{"compound": "pseudomorphic Co on clean cubic TaN(100)", "method": "r²SCAN+rVV10", "remark": "this method missed its lab check on wetting; depends on the slab's thickness, as the crystal is unstable; includes a change of the substrate itself; a soft, vacancy-free slab, unlike the real crystal; the slab's layers can slide, which moves energies by 0.2 eV; the reference is hcp Co, though this method puts fcc lower", "energy per atom to add monolayer 1 from the unstrained bulk metal (negative if it wets) [eV]": 0.61, "energy per atom to add monolayer 2 from the unstrained bulk metal [eV]": -0.24, "change in surface energy from the first monolayer, against the bulk metal [J/m²]": 1.01}
{"compound": "pseudomorphic Pd on Zr(0001)", "method": "RPBE", "remark": "the same calculation in r2SCAN+rVV10 missed its lab check on wetting; the slab's magnetism may be an artefact; this method wrongly makes the bulk metal magnetic", "energy per atom to add monolayer 1 from the unstrained bulk metal (negative if it wets) [eV]": -1.16, "energy per atom to add monolayer 2 from the unstrained bulk metal [eV]": 0.59, "energy per atom to add monolayer 3 from the unstrained bulk metal [eV]": 0.29, "change in surface energy from the first monolayer, against the bulk metal [J/m²]": -2.02}
{"compound": "pseudomorphic V on bare θ-TaN(0001), ending in Ta", "method": "rev-vdW-DF2", "remark": "the same calculation in r2SCAN+rVV10 missed its lab check on wetting; a layer relaxed to another structure in this method", "energy per atom to add monolayer 1 from the unstrained bulk metal (negative if it wets) [eV]": 0.21, "energy per atom to add monolayer 2 from the unstrained bulk metal [eV]": -0.09, "energy per atom to add monolayer 3 from the unstrained bulk metal [eV]": 0.25, "change in surface energy from the first monolayer, against the bulk metal [J/m²]": 0.44}
{"compound": "pseudomorphic W on Rh(111)", "method": "r²SCAN+rVV10", "remark": "this method missed its lab check on wetting; the slab's magnetism may be an artefact", "energy per atom to add monolayer 1 from the unstrained bulk metal (negative if it wets) [eV]": 0.41, "energy per atom to add monolayer 2 from the unstrained bulk metal [eV]": 0.48, "energy per atom to add monolayer 3 from the unstrained bulk metal [eV]": 0.58, "change in surface energy from the first monolayer, against the bulk metal [J/m²]": 1.07, "binding energy per atom of the first monolayer against free atoms (positive if bound) [eV]": 7.94, "energy per atom to bury the first monolayer under the substrate's top layer [eV]": -0.95}
{"compound": "Ag lattice-matched in-plane to an W(110) substrate", "method": "RPBE", "remark": "the same calculation in r2SCAN+rVV10 missed its lab check on wetting", "energy per atom to add monolayer 1 from the unstrained bulk metal (negative if it wets) [eV]": -0.35, "energy per atom to add monolayer 2 from the unstrained bulk metal [eV]": 0.00, "energy per atom to add monolayer 3 from the unstrained bulk metal [eV]": 0.05, "change in surface energy from the first monolayer, against the bulk metal [J/m²]": -0.77, "binding energy per atom of the first monolayer against free atoms (positive if bound) [eV]": 2.36, "energy per atom to bury the first monolayer under the substrate's top layer [eV]": 1.87}
{"compound": "Ni lattice-matched in-plane to an Pt(110) substrate", "method": "RPBE", "remark": "the same calculation in r2SCAN+rVV10 missed its lab check on wetting", "energy per atom to add monolayer 1 from the unstrained bulk metal (negative if it wets) [eV]": -0.16, "energy per atom to add monolayer 2 from the unstrained bulk metal [eV]": 0.54, "change in surface energy from the first monolayer, against the bulk metal [J/m²]": -0.23, "binding energy per atom of the first monolayer against free atoms (positive if bound) [eV]": 4.30, "energy per atom to bury the first monolayer under the substrate's top layer [eV]": 0.15}
{"compound": "Re lattice-matched in-plane to an Rh(100) substrate", "method": "RPBE", "remark": "the same calculation in r2SCAN+rVV10 missed its lab check on wetting", "energy per atom to add monolayer 1 from the unstrained bulk metal (negative if it wets) [eV]": 0.64, "energy per atom to add monolayer 2 from the unstrained bulk metal [eV]": 0.02, "energy per atom to add monolayer 3 from the unstrained bulk metal [eV]": -0.03, "change in surface energy from the first monolayer, against the bulk metal [J/m²]": 1.39, "binding energy per atom of the first monolayer against free atoms (positive if bound) [eV]": 6.40, "energy per atom to bury the first monolayer under the substrate's top layer [eV]": -1.16}
{"compound": "pseudomorphic Pt on bare cubic TaN(100)", "method": "RPBE", "remark": "the same calculation in r2SCAN+rVV10 missed its lab check on wetting; depends on the slab's thickness, as the crystal is unstable; includes a change of the substrate itself; a soft, vacancy-free slab, unlike the real crystal; the slab's layers can slide, which moves energies by 0.2 eV", "energy per atom to add monolayer 1 from the unstrained bulk metal (negative if it wets) [eV]": -0.18, "energy per atom to add monolayer 2 from the unstrained bulk metal [eV]": 0.67, "change in surface energy from the first monolayer, against the bulk metal [J/m²]": -0.31, "binding energy per atom of the first monolayer against free atoms (positive if bound) [eV]": 5.01}
{"compound": "Ir lattice-matched in-plane to an Ta(100) substrate", "method": "rev-vdW-DF2", "remark": "the same calculation in r2SCAN+rVV10 missed its lab check on wetting", "energy per atom to add monolayer 1 from the unstrained bulk metal (negative if it wets) [eV]": -1.27, "energy per atom to add monolayer 2 from the unstrained bulk metal [eV]": 0.99, "energy per atom to add monolayer 3 from the unstrained bulk metal [eV]": 0.38, "change in surface energy from the first monolayer, against the bulk metal [J/m²]": -1.87, "binding energy per atom of the first monolayer against free atoms (positive if bound) [eV]": 8.98, "energy per atom to bury the first monolayer under the substrate's top layer [eV]": 0.51}
{"compound": "Ru lattice-matched in-plane to an Mg(0001) substrate", "method": "PBEsol", "remark": "the same calculation in r2SCAN+rVV10 missed its lab check on wetting", "energy per atom to add monolayer 1 from the unstrained bulk metal (negative if it wets) [eV]": 2.35, "energy per atom to add monolayer 2 from the unstrained bulk metal [eV]": 0.65, "energy per atom to add monolayer 3 from the unstrained bulk metal [eV]": 0.77, "change in surface energy from the first monolayer, against the bulk metal [J/m²]": 4.31, "binding energy per atom of the first monolayer against free atoms (positive if bound) [eV]": 5.42, "energy per atom to bury the first monolayer under the substrate's top layer [eV]": -1.44}
{"compound": "Os lattice-matched in-plane to an Au(111) substrate", "method": "PBEsol", "remark": "the same calculation in r2SCAN+rVV10 missed its lab check on wetting", "energy per atom to add monolayer 1 from the unstrained bulk metal (negative if it wets) [eV]": 2.29, "energy per atom to add monolayer 2 from the unstrained bulk metal [eV]": -0.34, "energy per atom to add monolayer 3 from the unstrained bulk metal [eV]": 0.14, "change in surface energy from the first monolayer, against the bulk metal [J/m²]": 5.08, "binding energy per atom of the first monolayer against free atoms (positive if bound) [eV]": 7.17, "energy per atom to bury the first monolayer under the substrate's top layer [eV]": -0.62}
{"compound": "pseudomorphic Al on Au(100)", "method": "rev-vdW-DF2", "remark": "the same calculation in r2SCAN+rVV10 missed its lab check on wetting", "energy per atom to add monolayer 1 from the unstrained bulk metal (negative if it wets) [eV]": -0.29, "energy per atom to add monolayer 2 from the unstrained bulk metal [eV]": -0.14, "energy per atom to add monolayer 3 from the unstrained bulk metal [eV]": 0.06, "change in surface energy from the first monolayer, against the bulk metal [J/m²]": -0.54, "binding energy per atom of the first monolayer against free atoms (positive if bound) [eV]": 3.63, "energy per atom to bury the first monolayer under the substrate's top layer [eV]": -0.70}
{"compound": "Au lattice-matched in-plane to an Mo(100) substrate", "method": "r²SCAN+rVV10", "remark": "this method missed its lab check on wetting; the slab's magnetism may be an artefact", "energy per atom to add monolayer 1 from the unstrained bulk metal (negative if it wets) [eV]": -0.77, "energy per atom to add monolayer 2 from the unstrained bulk metal [eV]": -0.03, "energy per atom to add monolayer 3 from the unstrained bulk metal [eV]": 0.03, "change in surface energy from the first monolayer, against the bulk metal [J/m²]": -1.24, "binding energy per atom of the first monolayer against free atoms (positive if bound) [eV]": 4.59, "energy per atom to bury the first monolayer under the substrate's top layer [eV]": 2.30}
{"compound": "W lattice-matched in-plane to an Pd(110) substrate", "method": "rev-vdW-DF2", "remark": "the same calculation in r2SCAN+rVV10 missed its lab check on wetting", "energy per atom to add monolayer 1 from the unstrained bulk metal (negative if it wets) [eV]": 1.11, "energy per atom to add monolayer 2 from the unstrained bulk metal [eV]": 0.16, "energy per atom to add monolayer 3 from the unstrained bulk metal [eV]": 0.46, "change in surface energy from the first monolayer, against the bulk metal [J/m²]": 1.64, "binding energy per atom of the first monolayer against free atoms (positive if bound) [eV]": 7.62, "energy per atom to bury the first monolayer under the substrate's top layer [eV]": -1.20}
{"compound": "Cu lattice-matched in-plane to an Rh(100) substrate", "method": "PBEsol", "remark": "the same calculation in r2SCAN+rVV10 missed its lab check on wetting", "energy per atom to add monolayer 1 from the unstrained bulk metal (negative if it wets) [eV]": -0.33, "energy per atom to add monolayer 2 from the unstrained bulk metal [eV]": 0.02, "energy per atom to add monolayer 3 from the unstrained bulk metal [eV]": 0.00, "change in surface energy from the first monolayer, against the bulk metal [J/m²]": -0.74, "binding energy per atom of the first monolayer against free atoms (positive if bound) [eV]": 4.41, "energy per atom to bury the first monolayer under the substrate's top layer [eV]": 0.67}
{"compound": "Mo lattice-matched in-plane to an Zn(0001) substrate", "method": "RPBE", "remark": "the same calculation in r2SCAN+rVV10 missed its lab check on wetting", "energy per atom to add monolayer 1 from the unstrained bulk metal (negative if it wets) [eV]": 1.33, "change in surface energy from the first monolayer, against the bulk metal [J/m²]": 3.44, "binding energy per atom of the first monolayer against free atoms (positive if bound) [eV]": 4.32, "energy per atom to bury the first monolayer under the substrate's top layer [eV]": -0.56}
{"compound": "Pd lattice-matched in-plane to an Au(111) substrate", "method": "PBEsol", "remark": "the same calculation in r2SCAN+rVV10 missed its lab check on wetting", "energy per atom to add monolayer 1 from the unstrained bulk metal (negative if it wets) [eV]": 0.27, "energy per atom to add monolayer 2 from the unstrained bulk metal [eV]": 0.13, "energy per atom to add monolayer 3 from the unstrained bulk metal [eV]": 0.04, "change in surface energy from the first monolayer, against the bulk metal [J/m²]": 0.60, "binding energy per atom of the first monolayer against free atoms (positive if bound) [eV]": 4.17, "energy per atom to bury the first monolayer under the substrate's top layer [eV]": -0.40}
{"compound": "pseudomorphic Ti on Ta(110)", "method": "r²SCAN+rVV10", "remark": "this method missed its lab check on wetting", "energy per atom to add monolayer 1 from the unstrained bulk metal (negative if it wets) [eV]": -0.34, "energy per atom to add monolayer 2 from the unstrained bulk metal [eV]": 0.08, "energy per atom to add monolayer 3 from the unstrained bulk metal [eV]": 0.06, "change in surface energy from the first monolayer, against the bulk metal [J/m²]": -0.71, "binding energy per atom of the first monolayer against free atoms (positive if bound) [eV]": 5.22, "energy per atom to bury the first monolayer under the substrate's top layer [eV]": 0.49}
{"compound": "Pd lattice-matched in-plane to an Hf(0001) substrate", "method": "rev-vdW-DF2", "remark": "the same calculation in r2SCAN+rVV10 missed its lab check on wetting", "energy per atom to add monolayer 1 from the unstrained bulk metal (negative if it wets) [eV]": -1.18, "energy per atom to add monolayer 2 from the unstrained bulk metal [eV]": 0.66, "energy per atom to add monolayer 3 from the unstrained bulk metal [eV]": 0.30, "change in surface energy from the first monolayer, against the bulk metal [J/m²]": -2.15, "binding energy per atom of the first monolayer against free atoms (positive if bound) [eV]": 5.20, "energy per atom to bury the first monolayer under the substrate's top layer [eV]": 0.58}
{"compound": "Pb grown pseudomorphically on the clean ZrN(100) surface", "method": "rev-vdW-DF2", "remark": "the same calculation in r2SCAN+rVV10 missed its lab check on wetting", "energy per atom to add monolayer 1 from the unstrained bulk metal (negative if it wets) [eV]": 0.04, "change in surface energy from the first monolayer, against the bulk metal [J/m²]": 0.06}
{"compound": "pseudomorphic Re film on monolayer MoS2", "method": "PBEsol", "remark": "the same calculation in r2SCAN+rVV10 missed its lab check on wetting", "energy per atom to add monolayer 1 from the unstrained bulk metal (negative if it wets) [eV]": 3.43, "energy per atom to add monolayer 2 from the unstrained bulk metal [eV]": -0.10, "energy per atom to add monolayer 3 from the unstrained bulk metal [eV]": 0.91, "change in surface energy from the first monolayer, against the bulk metal [J/m²]": 6.44, "binding energy per atom of the first monolayer against free atoms (positive if bound) [eV]": 5.35}
{"compound": "Zr lattice-matched in-plane to an W(100) substrate", "method": "RPBE", "remark": "the same calculation in r2SCAN+rVV10 missed its lab check on wetting", "energy per atom to add monolayer 1 from the unstrained bulk metal (negative if it wets) [eV]": -1.54, "energy per atom to add monolayer 2 from the unstrained bulk metal [eV]": 0.19, "energy per atom to add monolayer 3 from the unstrained bulk metal [eV]": 0.03, "change in surface energy from the first monolayer, against the bulk metal [J/m²]": -2.41, "binding energy per atom of the first monolayer against free atoms (positive if bound) [eV]": 7.20}
{"compound": "Os lattice-matched in-plane to an Rh(110) substrate", "method": "RPBE", "remark": "the same calculation in r2SCAN+rVV10 missed its lab check on wetting", "energy per atom to add monolayer 1 from the unstrained bulk metal (negative if it wets) [eV]": 0.80, "energy per atom to add monolayer 2 from the unstrained bulk metal [eV]": -0.02, "energy per atom to add monolayer 3 from the unstrained bulk metal [eV]": 0.23, "change in surface energy from the first monolayer, against the bulk metal [J/m²]": 1.23, "binding energy per atom of the first monolayer against free atoms (positive if bound) [eV]": 6.79, "energy per atom to bury the first monolayer under the substrate's top layer [eV]": -0.69}
{"compound": "pseudomorphic Fe on Pd(111)", "method": "r²SCAN+rVV10", "remark": "this method missed its lab check on wetting; the slab's magnetism may be an artefact", "energy per atom to add monolayer 1 from the unstrained bulk metal (negative if it wets) [eV]": 0.22, "energy per atom to add monolayer 2 from the unstrained bulk metal [eV]": 0.08, "energy per atom to add monolayer 3 from the unstrained bulk metal [eV]": 0.13, "change in surface energy from the first monolayer, against the bulk metal [J/m²]": 0.55, "binding energy per atom of the first monolayer against free atoms (positive if bound) [eV]": 4.66, "energy per atom to bury the first monolayer under the substrate's top layer [eV]": -0.72}